Calculated properties

r²SCAN run on body-centered cubic Nb finished: DOS near EF (about ±0.2 eV) = 1.458 states/eV per atom, avg. Fermi velocity vF = 5.830 10⁵ m/s